DFT results

trirutile-type Ta2NiO6, Mg incorporated on the Ni sublattice, site fraction 1/4 by r2SCAN+rVV10 -> ΔE_sub -3.97 eV
BiLaO2Te (#107), Pb incorporated on the Bi sublattice, site fraction 1/5 by r2SCAN+rVV10 -> ΔE_sub 0.18 eV
NbHf2S3Te3 (#156), Bi incorporated on the Te sublattice (site 2 of 3), site fraction 1/12 by OFR2 (remark: doubtful: it includes the strain energy of another functional's geometry) -> ΔE_sub 1.35 eV
Cu5Ni2Pt (#55), Ag incorporated on the Ni sublattice, site fraction 1/8 by r2SCAN meta-GGA -> ΔE_sub 0.34 eV
δ-MoN (P63mc), Ge substituting for Mo (site 1 of 2), 1 in 16 by r2SCAN meta-GGA (remark: doubtful: a reported test of magnetic order or of stability may not show what is said of it) -> ΔE_sub 4.48 eV
Ta2Si (I4/mcm), Cd substituting for Ta, 1 in 16 by DFT (PBEsol) -> ΔE_sub 2.30 eV
SnHf2 (#140), Ge incorporated on the Sn sublattice, site fraction 1/8 by PET-OMat-S (machine-learned potential) -> ΔE_sub -0.95 eV
Al2Ga5As4Sb3 (#8), Te incorporated on the As sublattice (site 4 of 4), site fraction 1/12 by PET-OMat-S (machine-learned potential) -> ΔE_sub 0.42 eV
L12 Pd3Ti, As incorporated on the Pd sublattice, site fraction 1/24 by HSE06 hybrid DFT -> ΔE_sub 2.22 eV
Ba2MgAu6Al (R-3m), Sr substituting for Ba, 1 in 6 by DFT (PBEsol) -> ΔE_sub 0.24 eV
L12 AlPt3, Si incorporated on the Al sublattice, site fraction 1/8 by DFT (PBEsol) -> ΔE_sub 1.09 eV
CaC2-type BaO2, Be incorporated on the O sublattice, site fraction 1/32 by SCAN+rVV10 (remark: doubtful: it includes the strain energy of another functional's geometry) -> ΔE_sub 3.12 eV
VZn2O4 (#74), Li incorporated on the Zn sublattice (4-fold site), site fraction 1/8 by HSE06 hybrid DFT -> ΔE_sub 0.27 eV
NbCrN (P4/nmm), Sn substituting for Cr, 1 in 8 by vdW-DF-cx (remark: doubtful: it includes the strain energy of another functional's geometry) -> ΔE_sub 2.67 eV
Hf2Ge (#140), As incorporated on the Ge sublattice, site fraction 1/8 by PET-MAD-S 1.6 (machine-learned potential) -> ΔE_sub -0.36 eV
SnGe2 (#141), As incorporated on the Sn sublattice, site fraction 1/10 by SevenNet-l3i5 (machine-learned potential) -> ΔE_sub 0.27 eV
V5Se4 (#87), La incorporated on the vanadium sublattice (12-fold site), site fraction 1/15 by r2SCAN+SOC (remark: doubtful: it includes the strain energy of another functional's geometry) -> ΔE_sub 3.65 eV
Nb4Ta2CN5 (#187), Sb incorporated on the N sublattice (site 1 of 3), site fraction 1/20 by HSE06 hybrid DFT -> ΔE_sub 9.92 eV
InNi4Pd (#216), Al incorporated on the In sublattice, site fraction 1/4 by r2SCAN meta-GGA -> ΔE_sub -0.58 eV
SrCuCrAs2 (I-4m2), Zr substituting for Sr, 1 in 5 by r2SCAN+rVV10 (remark: doubtful: it includes the strain energy of another functional's geometry) -> ΔE_sub 2.35 eV
Al5CuTi6 (#65), Hf incorporated on the Ti sublattice (next to 6 Al, 2 Cu and 4 Ti), site fraction 1/18 by HSE06 hybrid DFT (remark: doubtful: it includes the strain energy of another functional's geometry) -> ΔE_sub 0.27 eV
In7As6Sb (#1), Sn incorporated on the As sublattice (site 5 of 6), site fraction 1/12 by HSE06 hybrid DFT -> ΔE_sub 1.63 eV
Rh9WSc2 (#123), Ta incorporated on the Sc sublattice, site fraction 1/8 by PET-OMat-S (machine-learned potential) -> ΔE_sub -0.08 eV
NbTiBa2O6 (#225), Pb incorporated on the Ti sublattice, site fraction 1/4 by PET-OMat-S (machine-learned potential) -> ΔE_sub 6.21 eV